First-principles data

Formula & Symmetry & Theory & Average volume per atom [Å3/atom] \\
\hline
MoRh2 & I4/mmm & DFT (PBEsol) & 14 \\